Calculated properties

| compound | system | method | remark | ⁷¹Ga quadrupolar coupling constant C_Q [MHz] |
|---|---|---|---|---|
| low-density a-InGaZnO4 (ρ = 5.24 g/cm³) | Ga atom (bonded to 4 O at 1.80 to 1.89 Å), defect-free, melt-quenched sample 7 | r2SCAN with semicore states | such values missed their lab check; a learned potential made the glass | 26.2 |